Ag4 Bi3 Ca4 Sb1 (Pm) was studied in r2SCAN+D3(BJ)-ATM, where its mean atomic volume equals 25.7 Å^3/atom.